Calculations on a sheet of PtSe2 (+1.2% biaxial strain in its plane) with DFT (PBEsol) yield an IP of 5.72 eV.
With DFT (PBEsol), we obtain for a free-standing 2D crystal of PbI$_2$ an IP of 6.30 eV.
Calculations on a sheet of VS2 (+1.5% uniaxial strain along a shortest lattice vector, other dimensions held) with DFT (PBE) yield an IP of 5.85 eV.
With rev-vdW-DF2, we obtain for a free-standing 2D crystal of SnSSe (+2.25% uniaxial strain in its plane, at right angles to a shortest lattice vector, other dimensions held) an IP of 6.35 eV.